Simulation summary

With DD-PBE0 on HSE06 geometries, we obtain for Zr_Hf-O_i in hafnium dioxide (HfO2) (Pca21) (charge +1, spin 1/2, about C1 symmetry, nucleus: Zr with 8 O at 2.05 to 2.30 Å, part of the defect, 2.2 Å from the atom with the most spin) (remark: this charge is never the stable one; the electron may be partly the host's own) a quadrupole coupling eQVzz/h of ⁹¹Zr of 36.7 MHz and a net spin on the atom (in its Voronoi cell) of -0.008 electrons.